DFT results

pristine (101) facet of anatase TiO₂, C atom (bonded to H, 2 C and Co; one of 5 alike) of intact adsorbed CoCp(CO)2, coverage 0.86 per nm² by HSE06 ΔSCF on r²SCAN+rVV10 geometries (remark: its lab check passed, but had no case like this) -> binding energy Eb of the carbon 1s level with respect to the vacuum level of the surface without adsorbates (calibrated to one measured line) 290.47 eV
amorphous HfO₂ bearing 6.7 OH groups per square nanometer, C atom (bonded to 3 H and B; one of 3 alike) of intact adsorbed BMe3, coverage 0.84 per nm² by r²SCAN ΔSCF on r²SCAN+rVV10 geometries (remark: its lab check passed, but had no case like this; one small patch, and a learned potential made the glass) -> binding energy Eb of the carbon 1s level with respect to the vacuum level of the surface without adsorbates (calibrated to one measured line) 287.46 eV
amorphous Al₂O₃ bearing 7.2 OH groups per square nanometer, C atom (bonded to 3 H and N; one of 4 alike) of intact adsorbed W(NtBu)2(NMe2)2, coverage 0.45 per nm² by HSE06 ΔSCF on r²SCAN+rVV10 geometries (remark: its lab check passed, but had no case like this; one small patch, and a learned potential made the glass; the surface is metastable, as it has a lower form; at best metastable, as a reacted form is lower) -> binding energy Eb of the carbon 1s level with respect to the vacuum level of the surface without adsorbates (calibrated to one measured line) 290.02 eV
(101) face of alpha-cristobalite SiO₂ with 2.4 O-bound trimethylsilyl groups and 2.4 OH groups per square nanometre, C atom (in a molecule with no bond to the surface; bonded to 2 H and 2 C) of intact adsorbed (3-aminopropyl)triethoxysilane, coverage 0.61 per nm² by HSE06 ΔSCF on r²SCAN+rVV10 geometries (remark: its lab check passed, but had no case like this; one of several forms of this termination) -> binding energy Eb of the carbon 1s level with respect to the vacuum level of the surface without adsorbates (calibrated to one measured line) 289.74 eV
H-terminated Si(100)-(2×1) (one H per dimer atom), C atom (in C5HCuF6O2; bonded to H and 2 C) of the adsorbed product of the step Si-H* + Cu(hfac)2 → Si-Cu(hfac)* + Hhfac, coverage 0.85 per nm² by r²SCAN ΔSCF on r²SCAN+rVV10 geometries (remark: its lab check passed, but had no case like this; the product may have lower forms) -> binding energy Eb of the carbon 1s level with respect to the vacuum level of the surface without adsorbates (calibrated to one measured line) 289.22 eV